First-principles data

| Compound | Space group | Theory | Remark | Polycrystalline transverse sound velocity [km s⁻¹] | Elastic Debye temperature θD [K] |
|---|---|---|---|---|---|
| Zn₉Al₂Ga | P1̄ | PET-OMat-S (machine-learned potential) | - | 1.675 | 223.7 |
| Sc₃Mn₂Zn | P4/mmm | DFT (PBEsol) | - | 2.709 | 353.4 |
| CsRbBr4 | C2/m | SG4 | - | 0.917 | 87.02 |
| NaAuHPS₄ | P1 | DFT (PBEsol) | - | 1.111 | 130.5 |
| Sc₂TlO₄F | C2/m | DFT (r2SCAN) | - | 2.579 | 383.9 |
| V₃Co₆ZnGa₂ | Immm | PET-OMat-S (machine-learned potential) | - | 3.454 | 502.7 |
| Ag₂Cu₂Al₅In₃ | Fmm2 | PET-OMat-S (machine-learned potential) | - | 1.983 | 246.0 |
| FeSnSi | I4/mmm | hybrid DFT (HSE06) | doubtful | 2.611 | 337.1 |